Compound & Symmetry & System & Theory & Work function [eV] \\
\hline
Ni-Pd-Zn compound NiPd2Zn & Fm-3m, No. 225 & (3 3 1)-oriented surface & r2SCAN & 4.48 \\
nickel aluminum phosphide Ni5AlP & P4/mmm, No. 123 & (1 1 2)-oriented surface, no spin & r2SCAN & 4.92 \\
yttrium zirconium bismuth selenide Y2ZrBi2Se & P63/mmc, No. 194 & (10-16)-oriented surface & r2SCAN & 3.44 \\
Hf-Zn compound Hf3Zn11 & Immm, No. 71 & (0 1 1)-oriented surface & r2SCAN & 4.36 \\